DFT results

Compound	Space group	System	Theory	Remark	Result	experiment
K3NaBe2F8	P-3m1	-	G₀W₀@r2SCAN	-	minimum direct G0W0 band gap (r2SCAN starting point) 12.24 eV; lowest direct bandgap relative to the fundamental bandgap (one-shot GW from r2SCAN) 0.07 eV	-
cubic ReTeS	F-43m	-	HSE06	-	computed smallest valence-to-conduction band separation at the same k-point 1.15 eV	-
orthorhombic LiBa2InO4	Fddd	-	PBE	-	magnetic moment 0.00 μ_B/atom	-
orthorhombic RhIn6	Pmn21	-	PBEsol	-	magnetic moment 0.00 μ_B/atom	-
tetragonal Sr3Ta2V2O12	P4/mmm	-	r2SCAN+U	-	formation energy from the elements -3.14 eV atom⁻¹	-
Cs2NaLaI6	Fm-3m	-	HSEsol	-	formation energy from the elements -1.65 eV atom⁻¹	-
tetragonal SrFe2P4	I4/mmm	-	PBE	-	volume per atom 16.9 Å³ per atom	-
rock-salt LaN	Fm-3m	-	r2SCANh	-	computed band-gap energy 0.75 eV	-
Mn7Cl12	R-3m	-	r2SCAN+U+rVV10	the magnetic order is undecided	magnetic moment 0.79 μ_B/atom	-
tetragonal KLaVO4	P4/nmm	-	r2SCAN+U	-	formation energy from the elements -2.94 eV atom⁻¹	-
trigonal FeAl2S4	P-3m1	-	HSE06	-	computed smallest valence-to-conduction band separation at the same k-point 2.40 eV	-
rhombohedral HeK4ZnAs2	R-3m	-	r2SCAN	-	formation energy from the elements -0.50 eV atom⁻¹	-
Mg2In5Ga	P4/mmm	-	PBE	-	formation energy from the elements -0.03 eV atom⁻¹	-
CuHgPS4	Pna21	-	r2SCAN	-	high-frequency dielectric constant ε∞ (r2SCAN) 7.31	-
monoclinic Rb2AsTe3	P2	-	r2SCAN+rVV10	-	density ρ 4.44 g/cc; E_coh per atom 2.70 eV atom⁻¹	-
monoclinic C3S2Cl4	Pc	-	r2SCAN+D4	-	magnetic moment 0.00 μ_B/atom	-
KAuS	P-6m2	-	HSEsol	-	computed band-gap energy 0.00 eV	-
tetragonal LiAlS2	I-42d	gap: HSE06, wavelength: 589, thickness: 500	r2SCAN+rVV10 with independent particles and HSE06's gap, where absorption reaches 1 per μm	-	photon energy at α = 1 × 10⁴ cm⁻¹ 5.28 eV	-
tetragonal ThMnCoGe2	I-4m2	-	r2SCAN	-	magnetic moment 0.94 μ_B/atom	-
orthorhombic GdPt2Si	Pnma	-	PBE	-	formation energy from the elements -1.13 eV atom⁻¹	-
orthorhombic Re2MnNiSi2	Cmcm	no spin	r2SCAN	-	volume per atom 11.8 Å³ per atom	-
rhombohedral ordered Hg4I0.5Br0.5	R3m	-	optB86b-vdW	-	density ρ 10.12 g/cc; E_hull (compound itself excluded from the hull) 59 meV per atom; density of states at the Fermi level 0.09 per eV per atom	-
wurtz-stannite Li2CdSiS4	-	-	HSE06	-	computed smallest valence-to-conduction band separation at the same k-point 3.87 eV; density ρ 2.83 g/cc; E_hull (compound itself excluded from the hull) -30 meV per atom	band gap = 3.76 eV (orthorhombic), density = 2.88 g/cm³ (orthorhombic, X-ray density)
orthorhombic Li2CuO2	Immm	-	PBEsol	-	bandwidth W of the frontier d band 1.12 eV; largest hopping integral in the frontier d bands 0.080 eV; number of dimensions spanned by the strong hopping paths 3; on-site energy spread within the frontier d manifold 0.00 eV	-
rhombohedral CsPt2Te3	R-3m	-	r2SCAN+rVV10	-	magnetic moment 0.00 μ_B/atom	-
tetragonal Co2PdBe2	I4/mmm	-	r2SCAN	the magnetic order is undecided	maximum magnetic moment on an individual atom 1.73 Bohr magnetons; net magnetization 0.70 T; abs((N_↑ − N_↓)/(N_↑ + N_↓)) at EF 58 %; energy gain of the FM state over the most stable alternative spin configuration 1 meV per magnetic atom	-
rhombohedral NaVSe2	R-3m	-	r2SCAN+rVV10	-	volume per atom 20.6 Å³ per atom	-
KCuF6	R-3	-	r2SCAN	-	magnetic moment 0.00 μ_B/atom	-
orthorhombic ordered Mg0.25Cd0.75S	Pmn21	-	HSE06	-	computed smallest valence-to-conduction band separation at the same k-point 2.74 eV	-
Al3CrV2O12	C2/m	-	r2SCAN	-	volume per atom 10.5 Å³ per atom	-
cubic Tl2ReI6	Fm-3m	-	r2SCAN+rVV10	-	formation energy from the elements -0.34 eV atom⁻¹	-
T′-La2CuO4	-	-	r2SCAN	-	density ρ 6.69 g/cc; E_coh per atom 6.18 eV atom⁻¹	La2CuO4 (Cmce): density = 7.03 g/cm³ (single crystal, annealed in N2)